Computed values

We ran DFT (r2SCAN) on In substituting for Ge in GeCS₄ (I4̄, #82) (1 out of 5) and found that its substitutional energy is 0.43 eV.
We ran DFT-PBE on ZnCuS₂ (112̄0) (P3m1, #156) (5.6-Å-thick slab) and found that its mean distance to the closest neighbouring atom is 2.232 Å, its geometric slab thickness excluding atomic radii is 4.129 Å and its closest atom–atom distance is 2.142 Å.
We ran DFT (r2SCAN) on SnPdTh (110) (F4̄3m, #216) (14.2-Å-thick slab) and found that its mean distance to the closest neighbouring atom is 2.849 Å, its geometric slab thickness excluding atomic radii is 12.07 Å and its closest atom–atom distance is 2.748 Å.
When Pb₄GeSeTe₄ (R3m, #160) is calculated with DFT-PBEsol (remark: doubtful), the me* is 0.12 mₑ.
When Fe₂YSi₂ (100) (I4/mmm, #139) (9.8-Å-thick slab) is calculated with DFT-PBE (remark: doubtful), the workfunction is 4.35 eV.
We ran DFT (LDA) on rhombohedral GeTe (112̄0) (12.7-Å-thick slab) and found that its calculated bandgap energy is 0.52 eV. In the lab, bulk GeTe (R3m) shows an optical gap of 0.8 eV (crystalline, approximate absorption edge, probably Burstein-shifted above the true gap).
When Ge substituting for P in AlPO₄ (I4̄, #82) (1 out of 5) is calculated with WC, the total magnetic moment per cell is 1 μ_B and the maximum local spin moment is 0.109 μ_B.
When a neutral O vacancy (next to 1 Mo and 1 Re) in MoRe₃O₁₂ (Im3̄m, #229) (32 atoms per supercell) is calculated with DFT-PBEsol (remark: doubtful), the DOS within ~0.4 eV of EF is 0.246 states/eV per atom.
When a (100) slab of ZrO₂ (thickness t ≈ 9 Å) is calculated with DFT-PBE, the calculated direct band gap is 2.936 eV.
When the (0001) surface of α-quartz SiO2 (P3121) (12.9 Å film) is calculated with DFT-PBE, the mean distance to the closest neighbouring atom is 1.607 Å, the geometric slab thickness excluding atomic radii is 12.13 Å and the closest atom–atom distance is 1.527 Å.
We ran DFT (LDA) on the (010) surface of NiSb2 (Pnnm) (6.3 Å film) and found that its DOS within ~0.2 eV of EF is 0.880 states/eV per atom.
We ran DFT-PBE on a neutral Ti antisite on the Nb site in NbTiCN (P4/mmm, #123) (32 atoms per supercell) and found that its DOS within ~0.4 eV of EF is 0.385 states/eV per atom.